Calculated properties

## amorphous indium gallium zinc oxide with an atomic ratio of In:Ga:Zn = 2:3:1, In atom (bonded to 6 O at 2.03 to 2.26 Å), defect-free, quenched sample 5
r2SCAN with semicore states results
remark: such values missed their lab check, which had only other elements; a learned potential made the glass
quadrupole coupling C_Q of ¹¹⁵In: -228 MHz

## amorphous indium gallium zinc oxide with an atomic ratio of In:Ga:Zn = 3:1:1, In atom (bonded to 4 O; 3.36 Å from the defect) at an O vacancy holding one H (charge +1; as H on metal; the missing O was bonded to 2 In and 2 Zn; nearest metals Zn at 1.7 Å, Zn at 1.8 Å, In at 2.5 Å, In at 2.7 Å and Zn at 3.6 Å)
r2SCAN results
remark: such values missed their lab check, which had only other elements; a learned potential made the glass
quadrupole coupling C_Q of ¹¹⁵In: -137 MHz
field-gradient asymmetry η: 0.66

## amorphous indium gallium zinc oxide with an atomic ratio of In:Ga:Zn = 10:1:1, In atom (bonded to 4 O; to 5 O without the defect; 2.18 Å from the defect) at an O vacancy (charge 0; the missing O was bonded to 3 In and 1 Ga; nearest metals Ga at 1.5 Å, In at 2.2 Å, In at 2.2 Å, In at 2.8 Å and In at 3.6 Å)
r2SCAN results
remark: such values missed their lab check, which had only other elements; a learned potential made the glass; the structure isn't a minimum in HSE06; includes a lasting rearrangement of the glass
quadrupole coupling C_Q of ¹¹⁵In: 205 MHz
field-gradient asymmetry η: 0.57

## amorphous In-Zn oxide (In:Zn = 2:1), In atom (bonded to 6 O; 3.00 Å from the defect) at an O vacancy holding two H (charge 0; as two H on metals; the missing O was bonded to 4 In; nearest metals In at 1.9 Å, In at 2.1 Å, In at 2.4 Å, In at 2.6 Å and In at 3.4 Å)
HSE06 on r2SCAN geometries results
remark: such values missed their lab check, which had only other elements; a learned potential made the glass
quadrupole coupling C_Q of ¹¹⁵In: 159 MHz